First-principles data

SrCaGe [P4/nmm] by TASK -> hole mass (harmonic mean over directions) 0.561 m_e
HgZn2S3 [Fdd2] by BEEF-vdW -> hole mass (harmonic mean over directions) 0.324 m_e
BaSr2Sc2O6 [I4/mmm] by PBEsol -> hole mass (harmonic mean over directions) 1.319 m_e, shear modulus (Hill average) 46.75 GPa, Young's modulus (Hill average) 122.6 GPa, elastic constant C11 152.0 GPa, elastic constant C12 108.1 GPa
CsKNa₂Se₂ [P2₁/m, No. 11] by PBEsol -> hole mass (harmonic mean over directions) 1.147 m_e
Ag2HgO4 [I41/a] by optB88-vdW (remark: doubtful) -> hole mass (harmonic mean over directions) 2.963 m_e
Ga₄Ge₄Te₃S [Pm, No. 6] by TASK -> hole mass (harmonic mean over directions) 0.278 m_e
PtAsN [P2₁3, No. 198] by LDA -> hole mass (harmonic mean over directions) 0.405 m_e
SrAgBiSe3 [P21/m] by HLE17 (remark: doubtful) -> hole mass (harmonic mean over directions) 1.472 m_e
Ca₄BiTe₂I [I4/mmm, No. 139] by r2SCAN -> hole mass (harmonic mean over directions) 0.460 m_e
GeGaF₅ [C2/c, No. 15] by PBEsol (remark: doubtful) -> hole mass (harmonic mean over directions) 7.548 m_e
Cs₃Rb₂AuBiSb [R3m, No. 160] by PBEsol -> hole mass (harmonic mean over directions) 0.859 m_e, shear modulus (Hill average) 6.52 GPa, Young's modulus (Hill average) 17.03 GPa, highest zone-centre vibration of the computed cell 159.7 cm⁻¹, energy of mixing from Cs3Rb2AuBi2 and Cs3Rb2AuSb2 in the R-3m structure 0.427 meV/atom, Poisson's ratio (Hill average) 0.306
Pt₃SeS₅ [Cm, No. 8], nanosheet, 2-layer stack by rev-vdW-DF2 -> hole mass (harmonic mean over directions) 0.740 m_e
InGaSTe [R3m, No. 160], nanosheet, 1 ML by rVV10 -> hole mass (harmonic mean over directions) 0.196 m_e
Sr₂SiGeH₁₂ [R3̄m, No. 166] by PBEsol (remark: doubtful) -> hole mass (harmonic mean over directions) 0.626 m_e
Mg₄Ga₂BiSbN₈ [Pm, No. 6] by optPBE-vdW (remark: doubtful: the gap is so narrow that the bands may be inverted) -> hole mass (harmonic mean over directions) 1.681 m_e
VNICl3 [P-1], sheet, 2 layers by rev-vdW-DF2 (remark: doubtful) -> hole mass (harmonic mean over directions) 1.675 m_e
In₃Al₂P₃Sb₂ [Cm, No. 8] by r2SCAN (remark: doubtful) -> hole mass (harmonic mean over directions) 0.189 m_e
Li₄Ba₂SrCaBi₄ [C2/m, No. 12] by r2SCAN -> hole mass (harmonic mean over directions) 0.153 m_e, shear modulus (Hill average) 23.75 GPa, Young's modulus (Hill average) 56.73 GPa, energy of mixing from Li2BaSrBi2 and Li2BaCaBi2 in the P-3m1 structure 6.369 meV/atom, Poisson's ratio (Hill average) 0.195, longitudinal speed of sound in a polycrystal 3.298 km/s
WMoSSe3 [P21/m], sheet, 2 layers by r2SCAN+D3(BJ)-ATM -> hole mass (harmonic mean over directions) 1.134 m_e
KNaSr₂Br₆ [R3, No. 146] by LDA -> hole mass (harmonic mean over directions) 1.019 m_e
CaTlI₃ [P2₁/m, No. 11], nanosheet, 3-layer stack by r2SCAN+rVV10 -> hole mass (harmonic mean over directions) 1.461 m_e
Ba₂MgSeO₆ [Fm3̄m, No. 225] by LDA (remark: doubtful) -> hole mass (harmonic mean over directions) 1.400 m_e
HgZn4STe4 [R3m] by EV93 -> hole mass (harmonic mean over directions) 0.213 m_e
AgZnPS2O2 [C2] by r2SCAN -> hole mass (harmonic mean over directions) 0.904 m_e